At the DFT-r2SCAN level, Al₂FeNi (P4/mmm, no. 123) shows a lattice constant a of 2.874 Å, a lattice constant c of 5.605 Å, a density of 6.043 g/cm³ and a mean distance to the nearest neighbour of 2.452 Å.
According to PET-OMat-S (machine-learned potential), Ni2AgCuIn2 (P-6m2) has a volume of 15.8 Å³ per atom.
At the PET-OMat-S (machine-learned potential) level, GeTi₂ (I4/mcm, no. 140) shows a volume of 16.4 Å³ per atom.
According to HLE17, Cl₃Cs (R3̄m, no. 166) has a calculated band gap of 3.06 eV.